1. rutile stannic oxide (P42/mnm, no. 136), substitutional Ga impurity at the Sn site neighboring a substitutional Zn impurity at the Sn site, charge -2, spin 1/2, about Cs symmetry, nucleus: Zn with 6 O at 2.04 to 2.29 Å, part of the defect, 2.29 Å from the atom with the most spin: HSE quadrupole coupling constant of ⁶⁷Zn 10.5 MHz, asymmetry parameter η 0.26, site spin magnetisation (Voronoi-cell integration) -0.003 electrons, site-projected net spin of s character (PAW sphere) -0.001 electrons, p-orbital spin population in the atom's PAW sphere -0.002 electrons, atomic d spin population ρd (PAW sphere) 0.001 electrons
2. α-aluminium oxide, substitutional F impurity at the O site neighboring a substitutional Zn impurity at the Al site, charge +1, spin 1/2, about C1 symmetry, nucleus: Zn with 4 O at 1.88 to 2.17 Å, part of the defect, 2.4 Å from the atom with the most spin: PBEsol on HSE06 geometries quadrupole coupling constant of ⁶⁷Zn 33.7 MHz, site spin magnetisation (Voronoi-cell integration) 0.059 electrons
3. wurtzite ZnO (P63mc), S on O's site next to a vacancy of Zn, charge +1, spin 1/2, about C1 symmetry, nucleus: Zn with 3 O at 1.92 to 1.93 Å and 1 S at 2.69 Å, 2.69 Å from the atom with the most spin: r²SCAN on HSE06 geometries quadrupole coupling constant of ⁶⁷Zn 44.1 MHz, site spin magnetisation (Voronoi-cell integration) 0.059 electrons